[DFT (PBE)] Li₂NbBiO₆ in R3, hafnium incorporated on the niobium sublattice (HfNb), 1 out of 4: computed widest gap near the Fermi level = 1.717 eV, computed gap between filled and empty levels = 0.000 eV
[DFT (PBEsol)] LiAgF4 in P21/c, (001) surface, 12.1 Å film: mean distance to the nearest neighbour = 1.890 Å, distance between the film's outermost nuclei = 10.47 Å, shortest distance between two atoms = 1.795 Å
[PBE+D3(BJ)] Ga₇FeSe₈ in P3m1, near configuration: lattice constant a = 7.550 Å, lattice constant c = 15.47 Å, shortest distance between the two Fe atoms = 2.177 Å
[TPSS] SnPtSe₂S₂, 2D slab: computed band gap = 0.9 eV
[WC] MnZn(110) surface in Pm3̄m, 6.2 Å thick film: density of states within about 0.2 eV of the Fermi level = 0.873 states/eV per atom, spin polarisation near the Fermi level = -56.33 %, largest spin moment on one atom = 3.298 μB
[SCAN] In₄AlAs₄Sb in I4̄: computed band gap = 0.3 eV
[r2SCAN meta-GGA] Sn₂GeSeTe₂ in P3m1: mean electron mass = 0.27 electron masses
[DFT (PBEsol)] ordered W₀.₅Mo₀.₅ in Amm2: volume = 16 Å³ per atom
[PW91] InAl₂As₃ in P3m1, zinc incorporated on the aluminum sublattice (ZnAl) (site 2 of 2), 1 out of 8 (remark: doubtful: it includes the strain energy of another functional's geometry): substitution energy = 1.1 eV
[DFT (PBE)] ordered Ba₀.₅Sr₀.₅Mg, (010)-oriented film, thickness t ≈ 8 Å (ordered-cell indices), Ca substitution at the outermost Ba sites: work function = 2.6 eV
[PBE+D3(BJ)] ordered Si₁.₅Ge₀.₅C(010) surface in Cc, 15.1 Å thick film: work function = 5.0 eV
[DFT-LDA] Sb₂S₃ in P3̄m1, 2D slab, 2-layer-thick film: cleavage energy = 0.3 J/m²
[DFT-LDA] Mg₂ZnO₃ in P2₁/m: volume = 9 Å³ per atom
[MACE-MPA-0 (machine-learned potential)] ordered Na₁.₂₅Li₀.₇₅O in P4̄3m: highest zone-centre vibration of the computed cell = 413.8 cm⁻¹
[rev-vdW-DF2] CoCrS₂Br₂ in Pmm2: lattice constant a = 3.448 Å, lattice constant b = 4.570 Å, lattice constant c = 7.922 Å, density = 4.455 g/cm³, mean distance to the nearest neighbour = 2.347 Å, mean spacing of the layers = 7.922 Å
[DFT-LDA] TaW₂(001) surface in Fmmm, 20.2 Å thick film: density of states within about 0.2 eV of the Fermi level = 0.550 states/eV per atom
[DFT (PBE)] Hf₂ZrCN₂ in P3m1, molybdenum incorporated on the hafnium sublattice (MoHf) (next to 3 C and 3 N), 1 out of 8: substitution energy = 2.5 eV
[DFT (PBE)] HfNbO₄(001) surface in I4₁/a, 10.4 Å thick film: work function = 3.7 eV
[WC] HfNbMo₂Co₄Si₄ in Pm (remark: doubtful: the average over energy may be far from the value at the Fermi level itself, and can even change the other way): density of states within about 0.4 eV of the Fermi level = 0.635 states/eV per atom
[r2SCAN meta-GGA] TiO₂(B), (100)-oriented surface, 17.3 Å thick film: surface energy = 0.9 J/m² [measured: TiO2 (rutile, P42/mnm): mean surface energy = 2.2 J/m² (calorimetry)]
[DFT (PBE)] GeSi₂N₄ in P2₁/m, neutral vacant nitrogen site (VN) (site 4 of 4), supercell of 28 atoms (remark: doubtful): net spin moment of the cell = 0.499 μB, largest spin moment on one atom = 0.086 μB
[MACE-MPA-0+D3(BJ) (machine-learned potential)] Al₄In₄Te₂Se₃S₃ in P3m1: elastic constant C44 = 11.75 GPa, highest zone-centre vibration of the computed cell = 360.2 cm⁻¹, energy of mixing from In8Te2Se3S3 and Al8Te2Se3S3 in the P3m1 structure = 22.75 meV/atom, Poisson's ratio (Hill average) = 0.274
[MACE-MPA-0 (machine-learned potential)] FePdSi₂(001) surface in P2₁, 4.7 Å thick film: surface energy = 1.2 J/m²
[DFT (PBE)] Re₂Ru₃Pd₃ in P1̄, gold incorporated on the ruthenium sublattice (AuRu) (next to 5 Pd, 3 Re and 4 Ru), 1 out of 12: lattice constant a = 2.740 Å, lattice constant b = 4.776 Å, lattice constant c = 9.123 Å, mean distance from the doped site to its 12 nearest neighbours = 2.798 Å, change in volume per atom = 0.753 %